First-principles data

TiN(111), with a full layer of O in the places of the next N, and H on one O in three, C atom (bonded to 3 H and N; one of 2 alike) of intact adsorbed HNMe2, coverage 1.08 per nm² by RPBE ΔSCF on r2SCAN+rVV10 geometries (remark: its lab check passed, but had no case like this; an idealized termination; at best metastable, as a reacted form is lower; the hole is probably overscreened in this small cell) → EB(C 1s) (EF = 0, calibrated to one experimental line) 287.27 eV
gas-phase dissociation AlMe(OEt)⁺ → Al(OEt) + CH3⁺ by ωB97M-V//ωB97X-D3(BJ) (remark: not checked against measurements) → 0 K dissociation energy 4.79 eV
CHCHCHCCH adsorbed on Si-terminated TaSi2(10-12) by rev-vdW-DF2 (remark: this method missed its lab check) → energy of formation from CH4(g) and H2(g) 5.24 eV
aqueous [CrO2(O2)(H2O)], roughly trigonal bipyramidal, singlet, ligand bound by 2 O; ligand, in any protonation state: peroxide by B3LYP-D4/C-PCM with no outer waters → highest harmonic vibrational frequency 3758 cm-1
Gd-substituted wurtzite AlN (16.7% cation-site substitution), zero pressure, one Al40Gd8N48 SQS by PBEsol (remark: the same calculation in r2SCAN+rVV10 missed its lab check) → thickness-extensional coupling factor squared, k_t² 8.9 %
W(110) with adsorbed WI4 by rev-vdW-DF2 (remark: some starts fell apart, so it may be short-lived) → shortest bond from adsorbate W to surface W 2.52 Å, nearest-neighbour I_ads–W_surf distance 2.85 Å, longest tungsten-iodine bond length in the adsorbate 3.06 Å
bare Ru(0001), C atom (bonded to 2 H and 2 C; one of 2 alike) of intact adsorbed butanal, coverage 0.99 per nm² by r2SCAN on r2SCAN+rVV10 geometries → Bader atomic charge q(C) in the electronic ground state 0.06 e, final-state partial charge on C from Bader analysis, including the charge of the core hole -1.08 e, ΔN_Bader of the adsorbate (core-hole state minus ground state, overestimates charge transfer) 0.57, spread of initial-state C 1s binding-energy shifts over like sites (maximum minus minimum) 0.06 eV
complex formation in water (HPO4²⁻ + [Ga(H2O)6]³⁺ ⇌ [Ga(H2PO4)(OH)(H2O)4]⁺ + H2O), ligand, in any protonation state: phosphate by ωB97M-V/C-PCM//B3LYP-D4 with no outer waters (remark: the same calculation in ωB97M-V/SMD missed its lab check) → log K for binding at 25 °C 43.3